compound; symmetry; method; me* [m_0]
monoclinic CrCs2I6Sr; #12; r2SCAN+U+rVV10; 3.10
MgCdZn2Se4; I-42m; r2SCAN+rVV10; 0.15
monoclinic BRbSe3Tl2; #11; r2SCAN+rVV10; 0.58
orthorhombic B2CaS4; #66; r2SCAN; 0.60